Computed values

crystal	symmetry	system	theory	remark	result
amorphous InGaZnO4	-	O atom (bonded to 1 In, 2 Ga and 1 Zn; to 1 In and 2 Ga without the defect; 3.59 Å from the defect) at interstitial H (charge -1; as a hydroxyl; nearest metals Zn at 2.5 Å, Ga at 2.6 Å, Ga at 2.6 Å, Zn at 2.7 Å and In at 3.0 Å)	r2SCAN	not checked against measurements; a learned potential made the glass; it may ionize in a larger cell; metals trap two of the electrons, and in HSE06 such forms are almost never as stable as charge +1; includes a lasting rearrangement of the glass; without the cell's charged background, about 0.2 eV higher per unit of positive charge; with the core hole its sign may differ	initial-state O 1s binding-energy shift (relative to its element's mean in the defect-free film) -0.49 eV; initial-state O 1s binding-energy shift (relative to the same atom without the defect) -0.20 eV
tetragonal ZrO₂	-	Be dopant on a Zr site	HSE06	-	zero phonon line (electron capture at charge +4) 4.65 eV; relaxation energy (electron capture at charge +4) 1.62 eV; mean phonon energy (electron capture at charge +4) 116 meV; classical barrier to nonradiative capture (electron capture at charge +4) 1.42 eV; emission peak if radiative (electron capture at charge +4) 3.03 eV; emission width at 300 K (electron capture at charge +4) 1.03 eV
SrCu₂Sb₂	P4/nmm	at the r2SCAN equilibrium geometry	r2SCAN	-	ballistic conductance per area (across the (001) plane) 0.187 ×10¹⁵ S/m²; ballistic conductance per area (across the (100) plane) 0.486 ×10¹⁵ S/m²; ballistic conductance per area (across the (110) plane) 0.425 ×10¹⁵ S/m²; ballistic conductance per area (across the (101) plane) 0.457 ×10¹⁵ S/m²; ballistic conductance per area (across the (111) plane) 0.415 ×10¹⁵ S/m²
bare WC(0001), ending in W	-	reaction Ru(EtCp)2 → C14H17Ru* + H* (by C-H scission; Ru(EtCp)2 = bis(ethylcyclopentadienyl)ruthenium) at a full inhibitor layer of aniline (bound by aniline → C6H6N* + ½ H2; 3.4 per nm²), 0.88 nm² cell	optB88-vdW//r2SCAN+rVV10	not checked against measurements; an unconfirmed saddle; crowded by its periodic images; other bonds change too	activation barrier (from the adsorbed state) 1.83 eV
AlN(10-10), with one NH2 on each top Al and one H on each top N, after replacing 4.3 NH2 per nm² by Cl	-	0.93 nm² cell	RPBE//r2SCAN+rVV10	-	shift of the vacuum level from the unmodified surface (against the potential deep in the slab) 0.61 eV
SiH* → H* + Si* on the Si-terminated C54-TiSi₂(111) surface	-	-	harmonic transition-state theory on RPBE//rev-vdW-DF2	the surface itself rearranges	log10 of the backward rate constant in s⁻¹ (300 °C, per site at unit coverages) 9.9
reaction SiBr2I* → SiBr2* + I* on Si-terminated ZrSi2(021) (axes c < a < b)	-	-	optB88-vdW//rev-vdW-DF2	not checked against measurements	reaction energy (each species adsorbed separately) -0.89 eV
CH₃C(CH₂)CH₃ adsorbed on tetragonal MoSi₂(110) with mixed Mo/Si termination	-	-	detailed balance with unit sticking on optB88-vdW//rev-vdW-DF2	the same calculation in rev-vdW-DF2 missed its lab check on binding energies	log10 of the desorption rate constant in s⁻¹ (200 °C) 7.2; log10 of the desorption rate constant in s⁻¹ (300 °C) 9.2; log10 of the desorption rate constant in s⁻¹ (400 °C) 10.5
neutral Xe atom interacting with a neutral W atom in vacuum	-	lowest electronic state found, interaction energy divided by the bare nuclear Coulomb repulsion	scalar-relativistic r2SCAN	not checked against measurements	screening function (0.4 Å apart) 0.0593; screening function (0.45 Å apart) 0.0462; screening function (0.5 Å apart) 0.0368; screening function (0.6 Å apart) 0.0243; screening function (0.7 Å apart) 0.0163; screening function (0.8 Å apart) 0.0111
corundum (Al₂O₃)	-	H dopant on an O site, 1E20 defects/cm3 of charge -1, H shifted off its lattice site (interstitial-like, adjacent vacancy), no phonon scattering by carriers, direction-averaged	r2SCAN + T-matrix and Boltzmann transport	this method missed its lab check on dopants that give free carriers; the defect's scattering is probably a little low	lattice thermal conductivity at 300 K (with only the defect's force-constant change) 29.0 W/(m K)
fluorinated monoclinic HfO2(001), with 7.6 bridging F per nm²	-	etch step *HfF2 + HF(g) → *HfF2-F + H (on 1 O) (HF splitting its H-F bond), simulation cell with a 1.06 nm² cross-section parallel to the surface	r2SCAN+rVV10	the surface is metastable, as it has a lower form	zero-point correction to the reaction energy (from the separated reactants to the product) 0.10 eV
TiO₂ in the anatase structure with Ti-site substitution of 2 Si per 8 f.u.	-	one SQS supercell relaxed to zero stress, C2/m symmetry, parent anatase axes, a ≤ b	PBEsol on r2SCAN+rVV10 geometries	not checked against measurements	mean Born effective charge of Ti along a 5.87 e; mean Born effective charge of Ti along b 6.05 e; mean Born effective charge of Ti along c 5.42 e; mean Born effective charge of Si along a 4.87 e; mean Born effective charge of Si along b 4.85 e; mean Born effective charge of Si along c 4.42 e
the gas-phase dissociation Se(NH2)(NEtMe)⁻ (in loosely held pieces) → Se(NH2) + NEtMe⁻	-	-	ωB97M-V//ωB97X-D3(BJ)	not checked against measurements; the ion is at best metastable	dissociation energy at 0 K 1.22 eV
WS2	-	recoiling S atom, 2H polytype, bonded to 3 W, 150-atom cell at 0 K, at r2SCAN+rVV10's lattice, kicked about 3° off the line of one of its bonds, towards that neighbour, 3° from pointing at a bonded neighbour, 47° from the c axis, on a line that passes 0.1 Å from the W atom 2.4 Å ahead, one trajectory after a recoil of 17.2 eV	r2SCAN molecular dynamics	-	distance of the struck atom from its site (at 39.31 fs) 0.91 Å; distance of the struck atom from its site (at 58.34 fs) 1.90 Å; distance of the struck atom from its site (at 87.39 fs) 2.75 Å; distance of the struck atom from its site (at 135.16 fs) 3.31 Å; distance of the struck atom from its site (at 201.01 fs) 4.70 Å; distance of the struck atom from its site (at 296.56 fs) 4.83 Å
4H-SiC	P6₃mc	Si-vacancy pair (Si_C–V_C), 4H polytype, charge +1, spin 1/2, on the quasi-cubic site of C and the quasi-cubic site of C, about C1 symmetry, nucleus: Si with 3 C at 1.84 to 1.88 Å, with the most spin	PBEsol on HSE06 geometries	-	net spin on the atom (in its Voronoi cell) 0.190 electrons
non-crystalline SiC hydrogenated to 42 at.% H (cell formula Si₄₀C₄₄H₆₀)	-	reaction Si-Si + H2O → Si-OH + H-Si of one molecule with one Si-Si bond, at one 2.49 Å bond picked for a low product, with the attacked Si bonded to 1 H, 2 C and 1 Si, and the leaving Si to 3 C and 1 Si at angles of 98°, 107° and 135° to the bond	r2SCAN+rVV10	the glass is a bond-switching model	zero-point correction to the energy of the molecule beside the bond before it reacts (relative to the free gas and the empty glass) 0.08 eV; zero-point correction to the transition-state energy (relative to the free gas and the empty glass) 0.09 eV; zero-point correction to the reaction energy (from the free gas and the empty glass) 0.06 eV
[Fe(NH₂OH)(H₂O)₅]³⁺ complex in water	-	octahedral, sextet, ligand bound by 1 O on N, protonated at amine N; ligand, in any protonation state: hydroxylamine	ωB97M-V/SMD//B3LYP-D4 with 12 explicit outer waters	-	total intrinsic atomic orbital charge on the outer waters 0.90 e
gas-phase oxidative addition of Si₂H₆ to Co(CO)₃ to form Co(SiH₃)₂(CO)₃	-	-	r2SCAN-D4//ωB97X-D3(BJ)	the same calculation in ωB97M-V missed its lab check on activation energies	activation enthalpy at 298 K (from separated reactants, doublet path) -46.7 kJ/mol
reaction ZrHCl(g) → ZrH(g) + Cl(g)	-	-	CCSD(T)//ωB97X-D3(BJ)	not checked against measurements; a ground state's spin is unsure	bond dissociation energy at 0 K 5.30 eV
Ga-Zn-O in the amorphous phase (Ga:Zn at. ratio 5:1)	-	O atom (neighbours Ga at 1.86 Å (which has 4 O), Ga at 1.89 Å (3 O), Ga at 1.90 Å (4 O); 2.96 Å from the defect) at an O vacancy (charge +1; the missing O was bonded to 2 Ga and 2 Zn; nearest metals Ga at 1.8 Å, Zn at 2.0 Å, Zn at 2.2 Å, Ga at 2.3 Å and Ga at 3.2 Å)	HSE06 on r2SCAN geometries	not checked against measurements; a learned potential made the glass; this form is never the stable one in HSE06	isotropic ¹⁷O hyperfine coupling -67.7 MHz; principal ¹⁷O hyperfine value (smallest in size) -58.7 MHz; principal ¹⁷O hyperfine value (middle in size) -59.4 MHz; principal ¹⁷O hyperfine value (largest in size) -85.1 MHz
pristine Cu(111)	-	ordered monolayer of the alkyne C14H26 (R-C≡CH → RCC* + ½ H2, R = dodecyl), 3.64 molecules per square nanometre, with 1 in the computational cell	BEEF-vdW on rev-vdW-DF2 geometries	not checked against measurements	reaction energy per molecule (from the uncoated surface and the gas, negative if favourable) -0.98 eV; work function of the uncoated surface 4.99 eV
α-cristobalite SiO₂(101) carrying 4.9 Q3 silanols per nm², with 2.5 OH per nm² exchanged for F	-	reaction OH(surface) + HF(g) → F(surface) + H2O(g), simulation cell with a 1.63 nm² cross-section parallel to the surface	RPBE//r2SCAN+rVV10	not checked against measurements	mean reaction energy (from zero up to this coverage) -0.42 eV; mean reaction energy (from 1.2 per nm² up to this coverage) -0.41 eV
gaseous Ni(allyl)2⁺	-	doublet, cation of: bis(allyl)nickel	ωB97X-D3(BJ)	-	Hirshfeld charge on the Ni atom 0.32 e; Hirshfeld charge on each allyl ligand 0.34 e; Hirshfeld spin population on the Ni atom 0.82; Hirshfeld spin population on each allyl ligand 0.09
Mg/Ti co-substituted wurtzite GaN with cation-site fractions of 4.17% Mg and 4.17% Ti	-	unstressed, disorder represented by a single Ga₄₄Mg₂Ti₂N₄₈ quasirandom cell	r2SCAN+rVV10	-	mean Born effective charge of Ga (perpendicular to c) 2.66 e; mean Born effective charge of Ga (along c) 2.79 e; mean Born effective charge of Mg (perpendicular to c) 1.87 e; mean Born effective charge of Mg (along c) 2.01 e; mean Born effective charge of Ti (perpendicular to c) 3.27 e; mean Born effective charge of Ti (along c) 3.75 e
Li₂PtIn	F-43m	single-crystalline, (111) top surface, I ∥ [10-1], specularity parameter p = 0 at all surfaces	r2SCAN + a Boltzmann size-effect model	not checked against measurements; its bulk resistivity comes from a calculation that missed its lab check	thin-film resistivity at 295 K (5 nm thick) 17.4 μΩ cm; thin-film resistivity at 295 K (10 nm thick) 13.2 μΩ cm; thin-film resistivity at 295 K (20 nm thick) 10.9 μΩ cm
zinc-blende Ge₀.₅Si₀.₅	-	Fe dopant on a Ge site, ordered structure, neutral charge state	PBEsol (partly with r2SCAN force constants) + T-matrix and Boltzmann transport	the same calculation in r2SCAN missed its lab check; from a small supercell, whose images affect the defect strongly; the real, disordered material conducts heat much less well	threshold defect concentration (lowering the lattice thermal conductivity at 300 K by 10%) 1.5e+19 cm⁻³; threshold defect concentration (lowering the lattice thermal conductivity at 300 K by 50%) 2e+20 cm⁻³
W	Im-3m	Cr on W's site at the 1/2⟨111⟩ edge dislocation, Burgers vector 1/2⟨111⟩, line along ⟨112⟩, glide plane (110), one defect per 7.7 Å of line	PBEsol	the same calculation in r2SCAN missed its lab check	binding energy to the dislocation (positive if they attract) 0.94 eV
CH₂* + O* → CH* + OH* step on the (111) surface of Ni	-	-	harmonic transition-state theory on RPBE//rev-vdW-DF2	-	log10 of the forward rate constant in s⁻¹ (200 °C, per site at unit coverages) 1.4; log10 of the forward rate constant in s⁻¹ (300 °C, per site at unit coverages) 3.5; log10 of the forward rate constant in s⁻¹ (400 °C, per site at unit coverages) 5.0; log10 of the backward rate constant in s⁻¹ (300 °C, per site at unit coverages) 2.4
pristine (100) surface of TiN	-	reaction MoCl5 → MoCl4* + Cl* at a full inhibitor layer of hexanethiol (bound by HexSH → C6H13S* + ½ H2; 5.6 per nm²), less one molecule per cell,, lateral cell area 1.78 nm², under 10 Pa of gas	transition-state theory on optB88-vdW//r2SCAN+rVV10	not checked against measurements; from a constrained structure, not a true saddle; other bonds change too; the inhibitors move aside, over an unknown barrier; the top may be a constrained point on the way into the layer; with estimated vibrations	log10 of the reverse rate constant in s⁻¹ (400 °C) -6.4
Nb₇P₄	C2/m	r2SCAN-relaxed structure, b < c < a	r2SCAN+SOC + Boltzmann transport with a constant mean free path	not checked against measurements	transverse orbital magnetoresistance Δρ/ρ (averaged over three axes, with field times mean free path at 100 T nm) 5.1 %; transverse orbital magnetoresistance Δρ/ρ (averaged over three axes, with field times mean free path at 1000 T nm) 96 %; longitudinal orbital magnetoresistance Δρ/ρ (averaged over three axes, with field times mean free path at 100 T nm) 3.0 %; longitudinal orbital magnetoresistance Δρ/ρ (averaged over three axes, with field times mean free path at 1000 T nm) 44 %
Al(C₂H₅)₃Cl* + RuCl₃* -> Al(C₂H₅)₂Cl* + Ru(C₂H₅)Cl₃* on Al-terminated RuAl (100)	-	-	harmonic transition-state theory on r2SCAN+rVV10//rev-vdW-DF2	the same calculation in rev-vdW-DF2 missed its lab check on barriers; close to its periodic image, so may depend on the cell's size; the barrier may be far too high, as the path may not begin at the reactant's lowest pose; only an estimate, as no saddle converged	log10 of the backward rate constant in s⁻¹ (300 °C, per site at unit coverages) -5.9
beta-Si3N4	P63/m	Cd on Si's site, net spin 2 μB at charge 0 and 1 μB at charge -1	DD-r2SCAN	the spin is unsure; such values missed their lab check	vertical emission energy if radiative (electron capture at charge 0) 4.84 eV; vertical photoionization energy (electron release from charge -1) 6.38 eV; vertical emission energy if radiative (hole capture at charge -1) 0.57 eV; vertical photoionization energy (hole release from charge 0) 2.11 eV